First-principles data

ceria (CeO₂), Ce-site Ti (Ti_Ce) / r2SCAN meta-GGA / dNN(Ti–O) at q = 0: 1.92 Å / off-center displacement of Ti (charge state 0): 0.01 Å
rhombohedral LaAlO3 (R-3c), interstitial Ti / r2SCAN meta-GGA (remark: the guest may have taken a host atom's site) / dNN(Ti–O) at q = +4: 1.80 Å
B1 MgO, Mg-site Ti (Ti_Mg) / HSE06 hybrid DFT / dNN(Ti–O) at q = +2: 1.98 Å / off-center displacement of Ti (charge state +2): 0.00 Å / dNN(Ti–O) at q = +1: 2.01 Å / off-center displacement of Ti (charge state +1): 0.00 Å / dNN(Ti–O) at q = 0: 2.15 Å / off-center displacement of Ti (charge state 0): 0.00 Å
HfZrO4 (P21), Ti on Hf's site, an ordered alloy / HSE06 hybrid DFT / dNN(Ti–O) at q = +2: 1.85 Å / off-center displacement of Ti (charge state +2): 0.36 Å / dNN(Ti–O) at q = 0: 1.85 Å / off-center displacement of Ti (charge state 0): 0.08 Å / dNN(Ti–O) at q = -1: 2.01 Å / off-center displacement of Ti (charge state -1): 0.07 Å